DFT results

Crystal, Space group, Theory, Result
trigonal WMnCoO6, P-31c, r2SCAN+U, magnitude of the Mn quadrupole coupling constant 3.57 MHz; highest pure quadrupole resonance frequency of manganese 1.07 MHz; EFG Vzz (W) 15.0 ×10²¹ V/m²; EFG asymmetry (W) 0.00; EFG Vzz (O) 5.67 ×10²¹ V/m²; EFG asymmetry (O) 0.80
KNaTl2O2, Cm, DFT-r2SCAN, magnitude of the Na quadrupole coupling constant 3.40 MHz; highest pure quadrupole resonance frequency of sodium 1.70 MHz
tetragonal Ni2TiMg, P4/mmm, DFT-r2SCAN, magnitude of the Ti quadrupole coupling constant 7.91 MHz; highest pure quadrupole resonance frequency of titanium 1.70 MHz; EFG Vzz (Ni) -3.15 ×10²¹ V/m²; EFG asymmetry (Ni) 0.00; magnitude of the Ni quadrupole coupling constant 12.4 MHz; highest pure quadrupole resonance frequency of nickel 6.18 MHz
rhombohedral Cu6Pd12Ge, R-3, DFT-r2SCAN, magnitude of the Ge quadrupole coupling constant 4.01 MHz; highest pure quadrupole resonance frequency of germanium 0.668 MHz
monoclinic ZrRbCsO3, C2/c, DFT-r2SCAN, magnitude of the Rb quadrupole coupling constant 17.4 MHz; highest pure quadrupole resonance frequency of rubidium 9.68 MHz; EFG Vzz (Zr) -5.42 ×10²¹ V/m²; EFG asymmetry (Zr) 0.18; magnitude of the Zr quadrupole coupling constant 23.1 MHz; highest pure quadrupole resonance frequency of zirconium 6.88 MHz
tetragonal GaIn5Mg, P4/mmm, DFT-r2SCAN, magnitude of the Ga quadrupole coupling constant 3.76 MHz; highest pure quadrupole resonance frequency of gallium 1.88 MHz
BaLaCuS3, Pnma, DFT-r2SCAN, magnitude of the La quadrupole coupling constant 18.3 MHz; highest pure quadrupole resonance frequency of lanthanum 3.68 MHz; EFG Vzz (Cu) 3.23 ×10²¹ V/m²; EFG asymmetry (Cu) 0.03; magnitude of the Cu quadrupole coupling constant 17.2 MHz; highest pure quadrupole resonance frequency of copper 8.59 MHz
CsMgAcF6, Imma, DFT-r2SCAN, magnitude of the Mg quadrupole coupling constant 7.16 MHz; highest pure quadrupole resonance frequency of magnesium 2.15 MHz; EFG Vzz (Ac) -29.6 ×10²¹ V/m²; EFG asymmetry (Ac) 0.68
monoclinic Ga3Pd2Sr2, C2/m, DFT-r2SCAN, magnitude of the Pd quadrupole coupling constant 141 MHz; highest pure quadrupole resonance frequency of palladium 39.9 MHz
tetragonal HfGeTe, P4/nmm, DFT-r2SCAN, magnitude of the Ge quadrupole coupling constant 79.0 MHz; highest pure quadrupole resonance frequency of germanium 13.2 MHz; EFG Vzz (Te) -6.01 ×10²¹ V/m²; EFG asymmetry (Te) 0.00
trigonal KCaBe2B2O6F, P-31c, DFT-r2SCAN, magnitude of the O quadrupole coupling constant 4.00 MHz; highest pure quadrupole resonance frequency of oxygen 1.07 MHz; EFG Vzz (F) 9.40 ×10²¹ V/m²; EFG asymmetry (F) 0.00
CaRuVO6, P-31c, DFT-r2SCAN, magnitude of the Ru quadrupole coupling constant 16.2 MHz; highest pure quadrupole resonance frequency of ruthenium 4.83 MHz; EFG Vzz (V) 1.07 ×10²¹ V/m²; EFG asymmetry (V) 0.11; magnitude of the V quadrupole coupling constant 1.34 MHz; highest pure quadrupole resonance frequency of vanadium 0.287 MHz